First-principles data

gaseous GaMe2, name: dimethylgallium by ωB97X-D3(BJ) -> distance from central Ga to ligand C 1.995 Å, bond angle ∠(C–Ga–C) 118 degrees
gaseous GaMe(NH2)2, name: diamido(methyl)gallium by ωB97X-D3(BJ) -> distance between the gallium and carbon atoms 1.957 Å, distance from central Ga to ligand N 1.823 Å, carbon–gallium–nitrogen angle 122 degrees, bond angle ∠(N–Ga–N) 116 degrees
gaseous GaMe(O2CH)⁺, singlet, cation of: (formato)(methyl)gallium by ωB97X-D3(BJ) -> distance from central Ga to ligand C 1.910 Å, distance from central Ga to ligand O 1.932 Å, carbon–gallium–oxygen angle 146 degrees, bond angle ∠(O–Ga–O) 68 degrees
gaseous GaMe2(NMe3)⁺, singlet, cation of: dimethyl(trimethylamine)gallium by ωB97X-D3(BJ) -> distance from central Ga to ligand C 1.934 Å, distance between the gallium and nitrogen atoms 2.052 Å, bond angle ∠(C–Ga–C) 142 degrees, carbon–gallium–nitrogen angle 109 degrees
gaseous GaMe2(StBu)⁺, doublet, cation of: (tert-butanethiolato)dimethylgallium by ωB97X-D3(BJ) -> distance from central Ga to ligand C 1.936 Å, distance between the gallium and sulfur atoms 2.398 Å, bond angle ∠(C–Ga–C) 144 degrees, carbon–gallium–sulfur angle 108 degrees
gaseous Ga(nPr)3 by PBE0-D3(BJ) -> Ga-C bond length (central atom to ligand) 1.978 Å, IAO charge on the central Ga 0.84 e, QTAIM charge on the central Ga 1.28 e
gaseous Ga(iPr)Cl2 by PBE0-D3(BJ) -> Ga-C bond length (central atom to ligand) 1.958 Å, Ga-Cl bond length (central atom to ligand) 2.137 Å, IAO charge on the central Ga 0.82 e, QTAIM charge on the central Ga 1.45 e
gaseous GaPhCl2⁻, doublet, anion of: dichloro(phenyl)gallium by ωB97X-D3(BJ) -> distance from central Ga to ligand C 2.010 Å, distance from central Ga to ligand Cl 2.270 Å, smallest C–Ga–Cl bond angle 106 degrees, maximum bond angle θ(C-Ga-Cl) 107 degrees, bond angle ∠(Cl–Ga–Cl) 108 degrees
gaseous GaMe2(NMe2)⁺, doublet, cation of: (dimethylamido)dimethylgallium by ωB97X-D3(BJ) -> distance from central Ga to ligand C 1.931 Å, distance between the gallium and nitrogen atoms 2.050 Å, bond angle ∠(C–Ga–C) 144 degrees, carbon–gallium–nitrogen angle 108 degrees
protonolysis reaction Ga(CH₃)₃(g) + HI(g) → Ga(CH₃)₂I(g) + CH₄(g) by ωB97X-D3(BJ) -> internuclear separation of the reacting Ga–C bond in the first reactant 1.97 Å, Mayer bond order (MBO) of the reactive Ga–C bond in the first reactant 1.03, Ga partial charge in the first reactant (Hirshfeld scheme) 0.52 e, internuclear distance of the reacting H–I bond in the second reactant 1.61 Å, Mayer bond order of the reacting H-I bond in the second reactant 0.99
gas-phase adduct of Ga(CH₃)₃ with HCOOH preceding protonolysis to Ga(HCOO)(CH₃)₂ and CH₄, calculated as a singlet by ωB97X-D3(BJ) -> scissile Ga–C bond distance 2.02 Å, Ga-C Mayer bond order (bond broken by the reaction) 0.91, scissile H–O bond distance 0.99 Å, H-O Mayer bond order (bond broken by the reaction) 0.90, Ga–O distance (bond formed in the reaction) 2.20 Å, Mayer bond order of the Ga–O bond formed in the reaction 0.27
gaseous GaPh3 by PBE0-D3(BJ) -> Ga-C bond length (central atom to ligand) 1.947 Å, IAO charge on the central Ga 0.79 e, QTAIM charge on the central Ga 1.34 e
gaseous GaEt3(NHMe2) by PBE0-D3(BJ) -> Ga-C bond length (central atom to ligand) 1.994 Å, Ga-N bond length (central atom to ligand) 2.174 Å, IAO charge on the central Ga 0.75 e, QTAIM charge on the central Ga 1.34 e
gaseous GaEt3(PMe3) by PBE0-D3(BJ) -> Ga-C bond length (central atom to ligand) 1.998 Å, Ga-P bond length (central atom to ligand) 2.501 Å, IAO charge on the central Ga 0.58 e, QTAIM charge on the central Ga 1.25 e